Computed values

compound; symmetry; case; method; remark; result
bismuth disulfide; C2/m; S vacancy defect, 4i Wyckoff site with reduced coordinates (0.42, 0, 0.47); HSE06 hybrid DFT; -; "charge-state transition level (0/2-) referenced to the VBM 1.26 eV; charge-state transition level (0/2-) under the CBM 0.43 eV"
zinc blende ZnSe; -; N diffusing interstitially, charge state +1, unpaired electrons: 2; r2SCAN meta-GGA; "If the spin changes on the way, to 0 unpaired electrons, the barrier in r2SCAN could be as low as 0.99 eV; If the spin changes on the way, to 0 unpaired electrons, the barrier in HSE06 could be as low as 1.06 eV; In r2SCAN, in the smaller cell, this record's own spin lies at only 0.99 eV at the highest saddle of the path with 0 unpaired electrons"; migration barrier in all three dimensions 1.31 eV
(10-10) Al3FeLa3Ge2 surface; P-62m; top layer La, then Ge; r2SCAN meta-GGA; -; surface energy γ 1.05 J/m2
Ga4HgAs4Se; R3m; C at the As position, Wyck. 3a, frac. coords. 0 0 0.85; DD-RSH-CAM; -; "charge-state transition level (0/1-) referenced to the VBM 0.02 eV; charge-state transition level (0/1-) under the CBM 1.13 eV"
(110) ReThB4 surface; Cmmm; top layer 2 B, then Th; r2SCAN meta-GGA; -; isotropic surface stress f (tensile positive) 4.1 N/m
EuSrI2F2; P4mm; -; r²SCAN+rVV10; -; net magnetization 1.17 μB/atom
C6H3N2SBr; P-1; N vacancy defect, 2i Wyckoff site with reduced coordinates (0.31, 0.73, 0.94); r²SCAN+rVV10 with HSE06 band edges; -; "charge-state transition level (1+/0) referenced to the VBM 0.06 eV; charge-state transition level (1+/0) under the CBM 3.19 eV; charge-state transition level (0/1-) referenced to the VBM 2.56 eV; charge-state transition level (0/1-) under the CBM 0.69 eV"
AlLiK2P2; Ibam; P vacancy defect; r²SCAN with HSE06 band edges; -; "N_unpaired (q = +2) 1; N_unpaired (q = +1) 0.00; N_unpaired (q = 0) 1; N_unpaired (q = -1) 2"